Calculated properties

Within r²SCAN+rVV10, P21/c ZrO2 with 6.25% of the cations replaced by Gd, charge-balanced by O vacancies at 1.56% site concentration (+3% biaxial strain relative to the polar phase's (111) plane, lowest-energy orientation for this phase, one Zr30Gd2O63 SQS cell) is found to have an average Bader charge of Gd of 2.20 e, an average Bader charge of Zr of 2.67 e and an average Bader charge of O of -1.34 e.